Task: estimate the r²SCAN result for interstitial hydrogen in amorphous InGaZnO₄ quenched at 3 K/ps (-1 charge, hydroxyl H on an O linked to Zn at 1.99, 2.00 Å and In at 2.24 Å, next O at 1.74 Å from H) (remark: a learned potential made the glass; this method's wavenumbers just missed their lab check).
Answer: O-H stretching mode frequency (harmonic) 3292 cm⁻¹, O–H bond length 0.984 Å and q_Bader(H) 0.61 e

Q: What does transition-state theory on optB88-vdW//r2SCAN+rVV10 give for the reaction PH2(tBu) → C4H10P* + H* (by P-H scission, with the H going to the surface's O, opening one of the surface's Si-O bonds; PH2(tBu) = (tert-butyl)phosphine) on amorphous SiO₂ after drying, with exposed, strained Si and a free OH coverage of 1.4 per nm² (supercell area 1.45 nm², p_gas = 10 Pa) (remark: r2SCAN+rVV10 missed its lab check on sticking probabilities; one patch of a glass that a learned potential made; the product can fall back, so it assumes a further step that takes 1 s; the slab has a lower form)?
A: The log10 of the net rate per site in s⁻¹ at 150 °C, ignoring competing reactions is 0.9, the log10 of the net rate per site in s⁻¹ at 250 °C, ignoring competing reactions is -0.5, the log10 of the net rate per site in s⁻¹ at 350 °C, ignoring competing reactions is -2.5 and the log10 of the net rate per site in s⁻¹ at 450 °C, ignoring competing reactions is -4.0.